First-principles data

Compound & Symmetry & Theory & Mean distance between the tantalum site and the 5 closest atoms [angstrom] \\
\hline
MgTa2S6 & No. 12 & DFT (PBEsol) & 2.366 \\